Calculated properties

[r2SCAN+rVV10] initially bare bixbyite Y₂O₃(111) surface at an adsorbed HCl coverage of 9.3 nm⁻², removal of one surface atom as YCl3(g), surface area of 1.94 nm² per cell (remark: not checked against measurements; a rebuilt layer, which a real surface needn't reach; an upper bound): E_removal (easiest site found, any ligands from the surface) = 3.12 eV